According to LAK with a full core hole on r2SCAN geometries, the O atom (of those within 4 Å) whose 1s level changes most at an O vacancy (charge 0) in amorphous In-Ga oxide (In:Ga = 2:1) (remark: such values missed their lab check; a learned potential made the glass; some sites may ionize in a larger cell; some sites aren't minima in HSE06; some sites include a lasting rearrangement of the glass) has a 1-sigma spread of the intensity-weighted mean energy of the O K-edge absorption over 29 sites of 0.30 eV, a spectral centroid Ec of the O K-edge absorption over 528–548 eV at 1 eV broadening, calibrated using the measured ZnO peak and averaged over the 4 sites with 2 In + 1 Ga coordination of 538.47 eV, a spectral centroid Ec of the O K-edge absorption over 528–548 eV at 1 eV broadening, calibrated using the measured ZnO peak and averaged over the 6 sites with 2 In + 2 Ga coordination of 538.59 eV, a spectral centroid Ec of the O K-edge absorption over 528–548 eV at 1 eV broadening, calibrated using the measured ZnO peak and averaged over the 8 sites with 3 In + 1 Ga coordination of 538.33 eV, a normalized first moment of the O K-edge absorption spectrum over 528–548 eV (1 eV broadening, calibrated to the measured ZnO peak, 3-site average for O bound to 4 In) of 537.85 eV and a spectral centroid Ec of the O K-edge absorption over 528–548 eV at 1 eV broadening, calibrated using the measured ZnO peak and averaged over the 5 sites with 1 In + 2 Ga coordination of 538.69 eV.